First-principles data

derived from HSE06, and from the study of doping limits (r²SCAN, against HSE06's band edges) predicts that CdZnGe2P4 in I-4 has a doping-limit window width of 1.47 eV.
hybrid DFT (HSE06) predicts that BaV2O6 in C222 has a V/N of 15.9 Å³ per atom.
DFT (r2SCAN) predicts that the (100) surface of Ag2HgGeSe2S2 in C2 has a surface energy per unit area of 0.25 J m-2.
DFT (r2SCAN) gives the (121) surface of Hf3Ni4Ge4 in Immm (no spin) an E_vac − E_F of 4.41 eV.
DFT (r2SCAN) predicts that BaSr2PbF8 in I4/mmm has a rigidity modulus of 30 GPa and an E of 78 GPa.
r²SCAN+rVV10 gives Tb2Pt3Ge5 in Cmc21 (remark: 4f moments left out) a net magnetization of 0.00 μ_B/atom.
r²SCANh predicts that Mg8BeZn7Si16As32 in I-4 has an enthalpy of formation of -0.35 eV atom⁻¹.
DFT (r2SCAN) predicts that a (102)-oriented Ta2NbRh3 surface in Pmma has a surface energy per unit area of 2.60 J m-2.